Simulation summary

Fe15Pd (space group Pm-3m, No. 221) was studied in DFT (PBEsol), where its bulk resistivity at room temperature equals 12.0 micro-ohm cm.